Simulation summary

compound & functional & result \\
\hline
Sc–VO–Sc complex (threefold O site) in HfO2 for Δμ(O) = −2.8 eV & r²SCAN (Freysoldt) & relaxation energy for the first trapped electron 1.06 eV; optical ionization energy of the first trapped electron 2.11 eV; binding energy E_bind 1.63 eV \\
monovacancy in ZrO2 (CN = 4 site, Δμ(O) = −1.85 eV) & DFT-HSE06 & relaxation energy for the first trapped electron 1.18 eV; optical ionization energy of the first trapped electron 3.24 eV; U_eff 0.373 eV; binding energy E_bind 0.000 eV \\